Computed values

At the r2SCAN+rVV10 level, Ag2AsSe5 (P1) shows a ⟨V_Bader⟩(Ag) of 22.0 Å³, a ⟨V_Bader⟩(As) of 24.9 Å³ and a ⟨V_Bader⟩(Se) of 29.6 Å³.
At the DFT-r2SCAN level, AuCuZn4 (C2/m) (remark: metallic, and in good metals electrons carry most of the heat) shows an electronic part of the thermal conductivity at 300 K derived from the electrical resistivity via the W–F law of 120 W m⁻¹ K⁻¹, a bulk modulus divided by modulus of rigidity of 4.01, a longitudinal speed of sound of 3.97 km s⁻¹, a shear wave velocity of 1.72 km s⁻¹, a mean acoustic wave velocity of 1.94 km s⁻¹, a Debye temperature of 240 K and a minimum lattice thermal conductivity of 0.71 W m⁻¹ K⁻¹.
At the r2SCAN shifted to the HSE06 gap level, BC4KO8 (Cmcm) shows a lowest photon energy with direct absorption coefficient α_dir ≥ 1 μm⁻¹ of 5.58 eV, a computed absorption threshold measured from the band-gap energy of 0.20 eV, a lowest photon energy with direct absorption coefficient α_dir ≥ 10 μm⁻¹ of 5.81 eV, a direct absorption coefficient at 589 nm of 0.00 per μm and a η_max of an ideal 0.5 μm thick solar cell (direct transitions only) of 0.0 %.
According to DFT-r2SCAN, Al3CuHf3Rh2 (P-62m) has a shear elastic modulus of 76.6 GPa, a modulus of elasticity of 198 GPa, a lateral contraction ratio ν of 0.29, a ρ_calc of 9.87 g cm⁻³, an incompressibility K of 159 GPa and a universal elastic anisotropy index of 0.77.